Relaxed structures from a DFT study of these cases:
- B on Si's site with added H near the interface of SiO2 on Si(001) (model 2)
- B on Si's site near the interface of SiO2 on Si(001) (model 2)

They can include metastable forms and reference structures, such as a clean host or a free molecule. Learned potentials proposed many of the starting structures, and made any amorphous part.

A periodic cell (BH7O84Si166, charge -2), relaxed in r2SCAN:
258
Lattice="12.1738 0 0 0 12.1738 0 0.0833 -0.0539 29.9199" pbc="T T T"
H 12.097 8.185 0.061
Si 9.054 6.965 0.227
Si 7.007 10.764 0.547
Si 4.095 5.265 0.682
O 7.841 7.963 0.653
Si 0.92 0.425 0.834
O 8.576 5.588 0.929
H 3.515 1.262 1.095
Si 10.047 3.027 1.101
O 3.838 6.817 1.056
Si 11.15 7.769 1.113
O 2.028 11.433 1.144
Si 4.9 1.788 1.22
Si 0.014 4.11 1.24
Si 10.89 11.663 1.271
Si 7.296 8.859 1.948
O 2.98 9.121 1.883
Si 6.135 0.084 2.217
Si 8.723 4.606 2.243
Si 1.128 2.348 2.317
Si 4.727 3.781 2.385
Si 3.531 7.67 2.423
Si 9.905 1.173 2.501
Si 12.048 6.083 2.482
Si 10.978 9.676 2.483
Si 2.503 10.582 2.465
Si 6.733 4.289 3.546
Si 5.584 8.009 3.506
Si 8.999 9.202 3.614
Si 4.347 11.526 3.615
Si 7.91 0.681 3.657
Si 2.952 3.021 3.703
Si 1.792 6.693 3.717
Si 10.256 5.474 3.828
Si 0.63 10.242 3.847
Si 11.636 1.828 3.894
Si 6.11 6.135 4.904
Si 3.673 1.181 4.999
Si 7.281 2.498 5.016
Si 9.622 7.375 5.029
Si 4.944 9.74 4.994
Si 8.481 11.002 5.024
Si 2.382 4.854 5.074
Si 10.961 3.674 5.17
Si 1.214 8.443 5.184
Si 0.055 12.131 5.164
Si 4.285 5.471 6.342
Si 5.457 1.853 6.4
Si 9.104 3.042 6.438
Si 7.849 6.707 6.402
Si 11.487 7.896 6.43
Si 3.106 9.12 6.391
Si 6.697 10.363 6.412
Si 10.328 11.544 6.418
Si 1.902 0.602 6.465
Si 0.613 4.265 6.513
Si 3.681 7.306 7.72
Si 6.09 0.012 7.753
Si 9.738 1.203 7.772
Si 1.292 2.442 7.847
Si 4.822 3.665 7.796
Si 8.499 4.881 7.778
Si 12.099 6.102 7.791
Si 7.262 8.524 7.775
Si 10.939 9.727 7.79
Si 2.479 10.924 7.783
Si 1.725 6.981 8.925
Si 7.923 0.58 9.119
Si 11.585 1.8 9.12
Si 6.684 4.247 9.13
Si 5.455 7.89 9.148
Si 9.1 9.114 9.124
Si 0.615 10.349 9.122
Si 4.29 11.566 9.134
Si 10.323 5.448 9.171
Si 3.033 3.137 9.309
H 2.24 5.589 9.898
Si 12.197 -0.019 10.516
Si 3.674 1.201 10.5
Si 7.314 2.389 10.475
Si 11.035 3.62 10.485
Si 6.021 6.05 10.497
Si 9.707 7.304 10.493
Si 1.198 8.576 10.526
Si 4.864 9.737 10.494
Si 8.528 10.937 10.491
B 2.547 4.594 10.662
Si 0.82 4.228 11.702
Si 4.125 5.331 11.737
Si 9.172 2.958 11.803
Si 7.874 6.696 11.838
Si 6.698 10.341 11.841
Si 1.875 0.54 11.887
Si 5.502 1.77 11.876
Si 11.541 7.903 11.862
Si 3.046 9.144 11.878
Si 10.371 11.492 11.868
Si 1.266 2.426 13.13
Si 8.516 4.805 13.082
Si 12.184 6.003 13.064
Si 3.683 7.241 13.084
Si 9.723 1.123 13.206
Si 4.909 3.637 13.17
Si 7.351 8.569 13.211
Si 10.984 9.697 13.314
Si 2.434 10.91 13.343
Si 6.044 12.101 13.263
Si 11.615 1.776 14.442
Si 10.313 5.405 14.419
Si 1.809 6.709 14.362
Si 3.098 2.998 14.501
Si 6.754 4.239 14.511
Si 5.507 7.9 14.473
Si 7.879 0.498 14.593
Si 9.143 9.137 14.693
Si 4.271 11.471 14.743
Si 0.604 10.316 14.761
Si 2.55 4.947 15.679
Si 7.404 2.425 15.845
Si 10.976 3.582 15.763
Si 6.372 6.173 15.793
Si 9.429 7.08 15.844
Si 12.159 0.119 16.009
Si 3.677 1.25 15.967
Si 1.166 8.315 15.96
Si 4.86 9.521 16.086
Si 8.498 10.959 16.146
O 7.893 6.621 16.415
Si 0.616 4.46 16.936
Si 4.234 6 17.012
Si 11.497 7.256 17.118
Si 10.108 0.259 17.237
Si 5.575 1.96 17.194
Si 9.357 2.584 17.172
Si 1.8 0.882 17.344
Si 3.217 8.188 17.274
Si 6.747 9.924 17.52
O 12.135 5.826 17.61
O 5.314 3.288 18.105
O 6.058 0.823 18.25
H 2.156 11.932 18.248
Si 1.459 2.977 18.496
O 11.34 8.053 18.528
O 9.139 3.349 18.646
Si 4.265 4.377 18.686
O 3.005 8.508 18.889
O 2.884 3.588 19.042
Si 6.034 11.576 19.002
O 9.91 10.147 19.177
Si 7.282 8.373 19.333
O 8.838 7.829 19.435
Si 10.492 11.643 19.39
O 6.264 7.093 19.486
Si 10.249 8.624 19.543
O 4.54 11.368 19.619
O 0.475 2.909 19.795
O 12.061 11.661 19.865
O 4.867 4.915 20.096
Si 8.904 3.19 20.239
O 7.072 11.668 20.257
O 7.891 1.964 20.513
Si 2.949 8.319 20.492
Si 5.381 6.344 20.637
H 7.048 9.177 20.557
O 9.653 0.055 20.658
O 2.331 0.021 20.807
Si 8.121 0.446 21.02
O 10.311 2.873 20.971
O 8.247 4.485 20.972
O 4.082 7.258 20.994
O 1.454 7.901 20.956
O 10.979 8.649 20.98
Si 3.661 11.266 20.963
Si 11.897 2.735 21.199
O 3.251 9.729 21.21
Si 0.753 12.089 21.174
Si 12.203 7.896 21.723
O 0.167 1.293 21.781
O 11.721 6.357 21.803
O 6.31 5.984 21.929
O 4.553 11.725 22.225
O 0.128 3.833 22.301
Si 7.344 4.782 22.297
O 0.661 10.958 22.302
H 7.933 0.325 22.47
O 6.594 3.409 22.752
Si 12.013 5.272 22.95
O 0.113 8.613 23.188
O 8.249 5.227 23.574
Si 12.222 10.192 23.565
O 1.151 5.782 23.721
Si 4.592 0.015 23.765
O 4.958 1.582 23.756
O 10.711 10.739 23.79
O 10.815 5.294 24.019
Si 6.112 2.644 24.098
O 3.135 11.92 24.42
Si 9.42 4.791 24.614
O 5.706 11.404 24.617
O 9.539 3.176 24.721
O 7.325 1.849 24.838
O 8.202 10.647 24.765
O 0.962 10.485 24.877
O 3.239 5.229 25.012
O 5.61 6.365 24.959
O 6.32 8.889 24.953
Si 9.724 11.096 25.025
O 5.491 3.755 25.082
O 9.666 0.54 25.222
Si 1.654 5.411 25.197
Si 8.833 1.916 25.444
Si 6.723 10.403 25.35
Si 4.746 5.109 25.504
Si 2.382 10.982 25.494
O 0.981 3.984 25.615
Si 6.048 7.613 25.888
O 3.314 9.715 25.876
O 9.193 5.463 26.073
O 1.282 6.633 26.197
O 10.299 10.179 26.223
O 2.919 2.478 26.576
O 7.384 7.259 26.723
O 0.458 1.565 26.817
Si 1.38 2.923 26.785
O 4.856 7.922 26.934
O 2.145 11.761 26.886
O 8.78 2.238 27.021
O 6.666 10.557 26.976
O 4.728 5.178 27.117
H 3.627 2.663 27.203
Si 8.278 6.035 27.286
Si 3.73 9.015 27.288
O 12.014 8.513 27.49
Si 1.088 7.441 27.595
Si 11.117 9.883 27.578
Si 0.898 0.24 27.681
O 7.296 4.827 27.761
O 11.997 11.221 27.837
O 2.422 8.313 27.926
O 5.422 2.937 28.076
O 5.496 0.321 28.243
O 1.127 3.708 28.154
Si 5.762 4.527 28.165
O 4.413 10.081 28.307
Si 5.833 10.896 28.364
O 9.266 0.154 28.488
Si 8.875 1.726 28.54
O 9.151 6.601 28.527
O 0.917 6.288 28.731
O 9.994 9.799 28.761
Si 5.851 1.693 29.045
O 1.263 0.75 29.172
O 7.448 1.843 29.282
Si 1.301 4.797 29.321
O 9.882 2.646 29.4
O 5.479 5.151 29.615
Si 9.375 11.104 29.596
O 2.881 4.734 29.741

A periodic cell (BH7O84Si166, charge -1, net moment 1 μB), relaxed in r2SCAN:
258
Lattice="12.1738 0 0 0 12.1738 0 0.0833 -0.0539 29.9199" pbc="T T T"
H 12.115 8.18 0.067
Si 9.071 6.944 0.224
Si 7.032 10.742 0.559
Si 4.109 5.237 0.684
O 7.85 7.922 0.677
Si 0.934 0.4 0.838
O 8.612 5.562 0.93
H 3.527 1.218 1.113
Si 10.069 3.001 1.105
O 3.861 6.788 1.071
Si 11.165 7.753 1.111
Si 4.911 1.744 1.238
Si 0.03 4.091 1.237
O 2.04 11.413 1.169
Si 10.91 11.634 1.284
O 2.981 9.091 1.896
Si 7.323 8.835 1.959
Si 6.141 0.036 2.241
Si 8.741 4.581 2.242
Si 1.135 2.324 2.313
Si 4.736 3.744 2.385
Si 3.54 7.643 2.43
Si 9.918 1.145 2.5
Si 12.055 6.064 2.478
Si 11.004 9.648 2.499
Si 2.513 10.552 2.481
Si 6.745 4.259 3.539
Si 5.591 7.997 3.514
Si 9.039 9.176 3.646
Si 7.923 0.661 3.659
Si 2.956 2.986 3.696
Si 1.796 6.668 3.718
Si 4.347 11.475 3.653
Si 10.274 5.452 3.836
Si 11.648 1.806 3.893
Si 0.65 10.216 3.874
Si 6.141 6.12 4.882
Si 3.677 1.151 5.005
Si 7.289 2.475 5.02
Si 8.494 10.99 5.032
Si 2.378 4.823 5.053
Si 9.653 7.337 5.078
Si 4.935 9.681 5.056
Si 10.973 3.65 5.176
Si 1.232 8.406 5.207
Si 0.06 12.112 5.166
Si 4.303 5.453 6.261
Si 5.461 1.842 6.396
Si 9.106 3.03 6.438
Si 7.852 6.696 6.416
Si 6.707 10.361 6.42
Si 10.337 11.534 6.422
Si 1.904 0.574 6.467
Si 0.614 4.26 6.512
Si 11.521 7.86 6.481
Si 3.108 9.041 6.465
Si 6.09 0.013 7.752
Si 9.741 1.191 7.775
Si 1.286 2.428 7.835
Si 4.821 3.682 7.76
Si 8.493 4.867 7.779
Si 7.29 8.538 7.776
Si 10.948 9.72 7.796
Si 2.49 10.901 7.796
Si 12.177 6.068 7.881
Si 3.688 7.116 7.883
H 4.188 5.828 8.718
Si 7.917 0.594 9.119
Si 11.591 1.777 9.124
Si 6.664 4.275 9.124
Si 9.116 9.115 9.136
Si 0.634 10.295 9.132
Si 4.275 11.626 9.138
Si 10.316 5.442 9.162
Si 5.489 7.971 9.163
Si 2.984 3.264 9.27
Si 1.848 6.497 9.316
Si 3.644 1.295 10.474
Si 7.294 2.414 10.464
Si 11.012 3.613 10.482
B 2.411 4.871 10.472
Si 6.022 6.103 10.492
Si 9.707 7.299 10.498
Si 1.226 8.47 10.506
Si 4.852 9.805 10.505
Si 8.526 10.949 10.493
Si 0.036 12.121 10.51
Si 0.796 4.31 11.644
Si 4.052 5.424 11.646
Si 9.147 2.976 11.799
Si 7.871 6.715 11.847
Si 6.694 10.378 11.848
Si 1.87 0.583 11.871
Si 5.479 1.809 11.859
Si 11.535 7.927 11.859
Si 3.027 9.178 11.867
Si 10.369 11.505 11.867
Si 1.25 2.489 13.085
Si 4.858 3.704 13.102
Si 8.502 4.825 13.084
Si 12.157 6.031 13.07
Si 3.671 7.284 13.076
Si 9.713 1.145 13.198
Si 7.343 8.595 13.211
Si 10.974 9.718 13.317
Si 2.427 10.949 13.335
Si 6.031 12.142 13.256
Si 11.608 1.824 14.414
Si 10.295 5.426 14.425
Si 1.795 6.742 14.353
Si 3.08 3.038 14.467
Si 6.708 4.273 14.476
Si 5.495 7.931 14.466
Si 7.869 0.527 14.587
Si 9.13 9.166 14.694
Si 4.264 11.501 14.736
Si 0.596 10.354 14.754
Si 2.538 4.98 15.664
Si 7.38 2.459 15.822
Si 10.967 3.609 15.76
Si 6.354 6.196 15.782
Si 9.411 7.106 15.841
Si 3.662 1.289 15.939
Si 12.149 0.165 15.985
Si 1.155 8.348 15.953
Si 4.848 9.55 16.08
Si 8.484 10.987 16.143
O 7.875 6.638 16.401
Si 0.609 4.487 16.929
Si 4.223 6.025 17.005
Si 11.486 7.286 17.111
Si 10.098 0.288 17.225
Si 5.558 1.986 17.176
Si 9.336 2.617 17.16
Si 1.791 0.917 17.323
Si 3.205 8.213 17.269
Si 6.737 9.944 17.516
O 12.127 5.855 17.593
O 5.308 3.318 18.083
O 6.025 0.839 18.225
H 2.153 11.962 18.218
Si 1.453 3.003 18.489
O 11.336 8.081 18.519
O 9.122 3.38 18.631
Si 4.261 4.399 18.68
O 3.003 8.523 18.882
O 2.88 3.611 19.029
Si 6.018 11.599 18.991
O 9.907 10.168 19.168
Si 7.278 8.391 19.331
O 8.834 7.851 19.42
Si 10.489 11.664 19.382
O 6.263 7.111 19.491
Si 10.245 8.646 19.539
O 4.53 11.379 19.614
O 0.47 2.925 19.783
O 12.059 11.677 19.853
O 4.869 4.932 20.087
Si 8.895 3.212 20.227
O 7.065 11.693 20.235
O 7.882 1.984 20.493
Si 2.942 8.328 20.487
H 7.049 9.204 20.548
O 9.646 0.079 20.642
Si 5.379 6.358 20.64
O 2.327 0.032 20.802
O 10.305 2.89 20.948
O 1.446 7.905 20.938
Si 8.113 0.469 21.004
O 8.239 4.501 20.97
O 4.076 7.269 20.988
O 10.975 8.659 20.974
Si 3.654 11.274 20.961
Si 11.889 2.749 21.188
O 3.239 9.739 21.203
Si 0.749 12.102 21.168
Si 12.199 7.905 21.716
O 0.157 1.306 21.767
O 11.719 6.367 21.807
O 6.304 5.991 21.933
O 4.553 11.719 22.224
O 0.121 3.843 22.291
Si 7.339 4.787 22.3
O 0.653 10.974 22.298
H 7.925 0.343 22.453
O 6.592 3.412 22.754
Si 12.012 5.277 22.95
O 0.121 8.622 23.178
O 8.25 5.223 23.577
Si 12.226 10.198 23.562
O 1.155 5.773 23.724
Si 4.6 0.004 23.765
O 4.971 1.57 23.754
O 10.715 10.737 23.797
O 10.817 5.293 24.022
Si 6.119 2.636 24.097
O 3.145 11.912 24.426
Si 9.423 4.787 24.615
O 5.711 11.388 24.619
O 9.545 3.173 24.735
O 7.333 1.843 24.837
O 8.208 10.636 24.774
O 0.969 10.483 24.875
O 3.242 5.215 25.026
O 5.618 6.344 24.971
O 6.325 8.872 24.961
Si 9.729 11.089 25.031
O 5.492 3.735 25.091
O 9.67 0.532 25.234
Si 1.656 5.394 25.198
Si 8.837 1.909 25.45
Si 6.728 10.387 25.353
Si 4.749 5.089 25.513
Si 2.39 10.973 25.495
O 0.983 3.965 25.616
Si 6.051 7.596 25.895
O 3.319 9.705 25.883
O 9.196 5.459 26.075
O 1.28 6.611 26.205
O 10.305 10.173 26.231
O 2.923 2.456 26.574
O 7.381 7.246 26.743
O 0.461 1.549 26.832
Si 1.385 2.905 26.783
O 4.853 7.902 26.937
O 2.153 11.746 26.891
O 8.777 2.22 27.032
O 6.672 10.536 26.983
O 4.735 5.149 27.129
H 3.631 2.64 27.202
Si 8.281 6.021 27.288
Si 3.732 8.997 27.291
O 12.016 8.494 27.498
Si 1.092 7.425 27.597
Si 11.126 9.867 27.58
Si 0.908 0.221 27.686
O 7.309 4.807 27.771
O 2.423 8.299 27.931
O 12.008 11.201 27.853
O 5.436 2.909 28.099
O 1.141 3.692 28.156
Si 5.775 4.502 28.17
O 5.514 0.289 28.274
O 4.421 10.053 28.321
Si 5.841 10.862 28.37
O 9.292 0.145 28.511
Si 8.885 1.714 28.549
O 9.158 6.586 28.531
O 0.926 6.275 28.742
O 10.004 9.781 28.77
Si 5.87 1.665 29.064
O 1.278 0.724 29.181
O 7.465 1.817 29.308
Si 1.314 4.782 29.316
O 9.888 2.643 29.409
O 5.495 5.123 29.625
Si 9.396 11.086 29.603
O 2.89 4.714 29.752

A periodic cell (BH7O84Si166), relaxed in r2SCAN:
258
Lattice="12.1738 0 0 0 12.1738 0 0.0833 -0.0539 29.9199" pbc="T T T"
H 12.106 8.18 0.062
Si 9.055 6.946 0.213
Si 7.014 10.743 0.549
Si 4.093 5.244 0.672
O 7.836 7.928 0.668
Si 0.919 0.406 0.825
O 8.588 5.569 0.926
H 3.51 1.225 1.119
Si 10.046 3.006 1.096
O 3.847 6.794 1.064
Si 11.15 7.754 1.099
Si 4.896 1.75 1.228
Si 0.01 4.095 1.224
O 2.027 11.42 1.155
Si 10.892 11.641 1.268
Si 7.303 8.837 1.947
O 2.968 9.096 1.892
Si 6.127 0.042 2.227
Si 8.717 4.588 2.233
Si 1.118 2.332 2.304
Si 4.72 3.752 2.375
Si 3.524 7.646 2.421
Si 9.897 1.147 2.488
Si 12.041 6.066 2.469
Si 10.981 9.653 2.476
Si 2.496 10.56 2.466
Si 6.721 4.268 3.538
Si 5.571 7.997 3.512
Si 9.019 9.181 3.628
Si 4.333 11.485 3.636
Si 7.905 0.661 3.651
Si 2.941 3.001 3.688
Si 1.781 6.671 3.712
Si 10.255 5.456 3.821
Si 0.623 10.22 3.843
Si 11.628 1.807 3.877
Si 6.111 6.122 4.898
Si 3.661 1.161 4.988
Si 7.275 2.479 5.008
Si 4.915 9.695 5.038
Si 8.475 10.988 5.023
Si 2.375 4.834 5.06
Si 9.63 7.343 5.055
Si 0.036 12.109 5.14
Si 10.95 3.65 5.153
Si 1.21 8.424 5.18
Si 4.278 5.478 6.317
Si 1.882 0.565 6.434
Si 5.449 1.845 6.382
Si 9.093 3.028 6.425
Si 7.838 6.701 6.403
Si 11.497 7.873 6.447
Si 3.083 9.064 6.44
Si 6.686 10.36 6.411
Si 10.322 11.529 6.406
Si 0.591 4.259 6.483
Si 6.077 0.016 7.743
Si 9.724 1.184 7.758
Si 1.24 2.406 7.785
Si 4.81 3.673 7.76
Si 8.479 4.869 7.759
Si 12.141 6.071 7.831
Si 3.632 7.223 7.791
Si 7.266 8.529 7.768
Si 10.932 9.719 7.785
Si 2.473 10.914 7.781
Si 7.909 0.582 9.109
Si 11.573 1.757 9.109
Si 6.667 4.239 9.115
Si 10.303 5.444 9.145
Si 5.438 7.936 9.125
Si 9.1 9.113 9.126
Si 0.628 10.289 9.12
Si 4.268 11.612 9.127
Si 2.955 3.187 9.201
Si 1.838 6.525 9.211
B 2.186 4.785 10.267
Si 6.144 6.124 10.445
Si 3.632 1.273 10.477
Si 7.295 2.394 10.464
Si 10.958 3.59 10.451
Si 9.74 7.311 10.484
Si 1.241 8.459 10.489
Si 4.862 9.784 10.489
Si 8.527 10.946 10.488
Si 0.03 12.111 10.503
H 3.184 5.109 11.106
Si 0.713 4.282 11.622
Si 5.483 1.788 11.848
Si 9.133 2.961 11.807
Si 3.036 9.191 11.847
Si 6.697 10.373 11.839
Si 1.862 0.57 11.87
Si 7.935 6.736 11.863
Si 11.557 7.935 11.851
Si 10.368 11.501 11.865
Si 4.478 5.553 11.965
Si 1.255 2.485 13.072
Si 8.52 4.821 13.091
Si 12.164 6.035 13.058
Si 9.724 1.138 13.204
Si 4.935 3.62 13.211
Si 3.688 7.387 13.178
Si 7.362 8.61 13.218
Si 10.988 9.72 13.314
Si 2.432 10.947 13.339
Si 6.038 12.131 13.259
Si 11.621 1.822 14.417
Si 10.314 5.425 14.432
Si 1.795 6.725 14.368
Si 3.068 3.041 14.485
Si 6.774 4.263 14.543
Si 5.543 7.975 14.528
Si 7.882 0.519 14.591
Si 9.15 9.168 14.702
Si 4.27 11.501 14.742
Si 0.605 10.351 14.756
Si 2.554 4.982 15.687
Si 10.983 3.605 15.766
Si 6.373 6.202 15.817
Si 9.43 7.108 15.85
Si 3.667 1.287 15.946
Si 7.415 2.433 15.861
Si 12.164 0.163 15.99
Si 1.163 8.348 15.958
Si 4.865 9.58 16.127
Si 8.499 10.987 16.154
O 7.899 6.641 16.418
Si 0.62 4.484 16.946
Si 4.234 6.033 17.026
Si 11.499 7.287 17.122
Si 10.12 0.281 17.236
Si 5.565 1.985 17.189
Si 9.369 2.609 17.184
Si 1.8 0.913 17.335
Si 3.213 8.22 17.285
Si 6.759 9.961 17.547
O 12.138 5.856 17.6
O 5.315 3.332 18.068
H 2.166 11.951 18.22
O 6.005 0.844 18.251
Si 1.461 2.997 18.507
O 11.341 8.091 18.519
O 9.151 3.385 18.64
Si 4.269 4.399 18.694
O 2.991 8.52 18.891
O 2.892 3.604 19.034
Si 6.021 11.605 19.021
O 9.9 10.165 19.174
O 8.841 7.841 19.416
Si 7.288 8.389 19.351
Si 10.493 11.656 19.396
O 6.26 7.12 19.494
Si 10.247 8.644 19.547
O 4.532 11.357 19.624
O 0.473 2.918 19.791
O 12.062 11.671 19.857
O 4.883 4.93 20.093
Si 8.906 3.218 20.239
O 7.062 11.705 20.264
O 7.891 1.989 20.483
Si 2.935 8.321 20.501
O 9.649 0.082 20.646
Si 5.383 6.36 20.65
H 7.072 9.202 20.57
O 2.328 0.023 20.8
O 1.439 7.897 20.946
Si 8.12 0.482 21.02
O 10.312 2.888 20.962
O 8.245 4.507 20.972
O 4.072 7.26 20.988
O 10.975 8.658 20.979
Si 3.652 11.264 20.974
Si 11.896 2.744 21.202
O 3.236 9.729 21.215
Si 0.752 12.093 21.176
Si 12.194 7.898 21.727
O 0.162 1.298 21.773
O 11.709 6.361 21.806
O 6.312 5.998 21.935
O 4.55 11.717 22.23
O 0.133 3.841 22.297
Si 7.343 4.79 22.305
O 0.654 10.961 22.299
H 7.942 0.372 22.47
O 6.591 3.414 22.748
Si 12.011 5.276 22.953
O 0.112 8.616 23.187
O 8.251 5.224 23.58
Si 12.219 10.194 23.567
O 4.962 1.576 23.748
O 1.153 5.783 23.719
Si 4.592 0.01 23.771
O 10.707 10.739 23.791
O 10.818 5.288 24.025
Si 6.113 2.639 24.092
O 3.135 11.917 24.426
Si 9.423 4.784 24.617
O 5.703 11.398 24.627
O 9.542 3.17 24.731
O 7.327 1.843 24.827
O 8.199 10.64 24.769
O 0.96 10.485 24.878
O 3.237 5.213 25.017
O 5.609 6.349 24.962
O 6.316 8.878 24.956
Si 9.721 11.09 25.026
O 5.492 3.74 25.087
O 9.664 0.533 25.233
Si 1.652 5.398 25.192
Si 8.829 1.908 25.444
Si 6.72 10.391 25.351
Si 4.744 5.093 25.505
Si 2.381 10.975 25.495
O 0.974 3.97 25.607
Si 6.043 7.6 25.888
O 3.311 9.707 25.88
O 9.194 5.455 26.076
O 1.277 6.613 26.201
O 10.297 10.172 26.224
O 2.911 2.453 26.567
O 7.374 7.247 26.733
O 0.448 1.551 26.82
Si 1.373 2.906 26.771
O 4.848 7.904 26.934
O 2.142 11.748 26.892
O 8.758 2.224 27.025
O 6.666 10.538 26.983
O 4.727 5.155 27.122
H 3.619 2.647 27.192
Si 8.272 6.022 27.28
Si 3.723 8.996 27.286
O 12.009 8.497 27.496
Si 1.084 7.428 27.591
Si 11.117 9.869 27.573
Si 0.893 0.225 27.677
O 7.3 4.811 27.77
O 2.416 8.297 27.93
O 11.993 11.206 27.853
O 5.424 2.914 28.091
O 1.128 3.692 28.147
Si 5.765 4.507 28.162
O 5.498 0.292 28.269
O 4.409 10.053 28.319
Si 5.825 10.864 28.361
O 9.271 0.146 28.5
Si 8.865 1.715 28.54
O 9.148 6.589 28.525
O 0.912 6.278 28.738
O 9.992 9.78 28.763
Si 5.854 1.67 29.052
O 1.26 0.736 29.174
O 7.448 1.817 29.306
Si 1.299 4.785 29.303
O 9.869 2.642 29.403
O 5.481 5.125 29.619
Si 9.38 11.087 29.589
O 2.871 4.714 29.753
